Crystal; System; Method; Remark; Result
O interstitial in amorphous InGaZnO₄ (cooling rate 3 K/ps); at a site where it rests at charge 0 as a peroxide ion, with O bonded to In at 2.19 Å, In at 2.22 Å, Zn at 2.26 Å, and O bonded to Ga at 2.10 Å, Zn at 2.11 Å; HSE06 hybrid DFT; "a learned potential made the glass; not checked against measurements, and a related check on crystals missed; the RPA puts such levels lower in energy; one site in one model"; transition level ε(0/2-) measured down from the CBM 1.20 eV
B1 lead(II) selenide; substitutional Li on the Pb site (LiPb); r2SCAN+rVV10; -; Bader charge on Li for defect charge state q = -1 0.91 e